formula  symmetry  case  functional  remark  result
Ni₃Au₂In₂(0001) surface  No. 166  d_slab = 20.0 Å  PBEsol  -  density of states within about 0.2 eV of the Fermi level 0.554 states/eV per atom
YbIn₃  -  (111) surface slab, around 8 angstroms thick, outermost indium swapped out for lead  MS-B86bl  doubtful  density of states within about 0.2 eV of the Fermi level 0.167 states/eV per atom
V4GaGeC2  P-6m2  (11-20) surface, 5.9 Å film  HSE12  -  density of states within about 0.2 eV of the Fermi level 0.383 states/eV per atom
Zr₅Zn(110) surface  No. 123  d_slab = 8.9 Å  SG4  -  density of states within about 0.2 eV of the Fermi level 1.531 states/eV per atom
Co₂Ag₂Cu  No. 160  -  vdW-DF-C09  -  density of states within about 0.2 eV of the Fermi level 1.022 states/eV per atom; spin polarisation near the Fermi level -69.51 %; largest spin moment on one atom 1.719 μB
Co4Pd3  Immm  (110) surface, 10.5 Å film  r²SCAN  -  density of states within about 0.2 eV of the Fermi level 0.766 states/eV per atom; spin polarisation near the Fermi level -67.59 %; largest spin moment on one atom 2.092 μB
Rh2Ga2Ge  P-3m1  -  r²SCAN  -  density of states within about 0.2 eV of the Fermi level 0.462 states/eV per atom
TiMn₂Pt₃(010) surface  No. 65  d_slab = 17.7 Å  r²SCAN  not the ground state; doubtful  density of states within about 0.2 eV of the Fermi level 0.541 states/eV per atom; spin polarisation near the Fermi level -29.95 %; largest spin moment on one atom 4.488 μB
AgSnBi  I4mm  (100) surface, 8.4 Å film  LDA  doubtful  density of states within about 0.2 eV of the Fermi level 0.446 states/eV per atom
SrY₄In₅  No. 123  -  PBEsol  -  density of states within about 0.2 eV of the Fermi level 0.577 states/eV per atom; shear modulus (Hill average) 20.82 GPa; Young's modulus (Hill average) 55.37 GPa; elastic constant C11 60.21 GPa; elastic constant C12 52.24 GPa; elastic constant C13 49.11 GPa
Sc₄AuSe₃(110) surface  No. 13  d_slab = 9.8 Å  r²SCAN  -  density of states within about 0.2 eV of the Fermi level 0.721 states/eV per atom
D024 ZrPt₃(0001) surface  No. 194  d_slab = 11.5 Å  r²SCAN  -  density of states within about 0.2 eV of the Fermi level 0.476 states/eV per atom
NbTi₂C₃(101̄0) surface  No. 164  d_slab = 10.7 Å  r2SCAN+SOC  -  density of states within about 0.2 eV of the Fermi level 0.255 states/eV per atom
Pd₈Te  -  (110) surface slab, around 12 angstroms thick, outermost palladium swapped out for nickel  r²SCAN  -  density of states within about 0.2 eV of the Fermi level 0.993 states/eV per atom; spin polarisation near the Fermi level -45.91 %; largest spin moment on one atom 0.638 μB
Co3Al4  R3m  (11-20) surface, 4.1 Å film  r²SCAN  -  density of states within about 0.2 eV of the Fermi level 0.505 states/eV per atom; spin polarisation near the Fermi level -15.43 %; largest spin moment on one atom 1.958 μB
CaZn₂Sb₂  No. 38  -  r²SCAN  -  density of states within about 0.2 eV of the Fermi level 0.080 states/eV per atom
Ag₉Cu  No. 47  -  r2SCAN+D3(BJ)-ATM  -  density of states within about 0.2 eV of the Fermi level 0.246 states/eV per atom
Nb₃In(110) surface  No. 123  d_slab = 4.8 Å  HSE12s  -  density of states within about 0.2 eV of the Fermi level 1.046 states/eV per atom
Ti2MoNi  P4/mmm  (110) surface, 8.7 Å film  LDA  -  density of states within about 0.2 eV of the Fermi level 1.120 states/eV per atom
SrPd₂Si₂  -  (100) surface slab, around 8 angstroms thick, outermost palladium swapped out for platinum  HSE06  -  density of states within about 0.2 eV of the Fermi level 0.325 states/eV per atom
AuCu₂SiS₄(100) surface  No. 121  d_slab = 8.0 Å  PBEsol  -  density of states within about 0.2 eV of the Fermi level 0.592 states/eV per atom
Ti2Ru  Cmcm  (010) surface, 6.6 Å film  HSE06  -  density of states within about 0.2 eV of the Fermi level 1.068 states/eV per atom
IrInO₄(001) surface  No. 13  d_slab = 10.6 Å  r²SCAN  -  density of states within about 0.2 eV of the Fermi level 0.638 states/eV per atom
Ni₂InGa₂(0001) surface  No. 164  d_slab = 9.7 Å  HSE06  -  density of states within about 0.2 eV of the Fermi level 0.255 states/eV per atom